Within PBEsol, Pb2ZrTiO6 in Amm2 (+3% biaxial strain in the (001) plane) is found to have a distance from Pb to its farthest first-shell neighbor of 2.704 angstrom and an ε_⊥ (normal to the (001) plane) of -2.486 %.
Pb2AsI in Amm2, No. 38 (at 2 gigapascals) was studied in rev-vdW-DF2, where its distance from Pb to its farthest first-shell neighbor equals 3.263 angstrom and its change in cell volume equals -6.355 %.